{"formula": "a free-standing (110) film of 8 cation layers cut from monoclinic (P21/c) ZrO2", "case": "with 1 × (O added as a peroxide) on each face per 39 Å² cell", "xc": "HSE06 on r2SCAN+rVV10 geometries", "remark": "this method missed its lab check; the k-mesh can miss a band edge", "mean bulk-based ionization potential (IP) of the top and bottom surfaces [eV]": 7.25}
{"formula": "freestanding (101)-oriented HfO2 thin film 3 cation layers thick, cut from the ferroelectric orthorhombic Pca2_1 phase", "case": "bulk P ∥ c, clean slab, +/− faces set by P as cut", "xc": "r2SCAN+rVV10", "remark": "not checked against measurements; the film left that phase as it relaxed, and what it became depends on the search; the k-mesh can miss a band edge", "ionization energy at the positive polar face [eV]": 7.14, "ionization potential of the negatively polarized surface [eV]": 7.14, "electron affinity (EA) on the face with positive polarisation charge [eV]": 3.18, "χ (P⁻ surface) [eV]": 3.18, "calculated E_gap (counting any surface states) [eV]": 4.0}
{"formula": "a free-standing (100) film of 8 cation layers cut from tetragonal (P42/nmc) Hf0.5Zr0.5O2", "case": "indexed on a 3.6 × 3.6 × 5.2 Å cell, Hf and Zr in alternate planes, with 2 × (O replaced by 2 F) on each face per 37 Å² cell", "xc": "r2SCAN+rVV10", "remark": "the same calculation in HSE06 missed its lab check; it may have no barrier to the lower form; only metastable; the k-mesh can miss a band edge", "mean bulk-based ionization potential (IP) of the top and bottom surfaces [eV]": 9.91}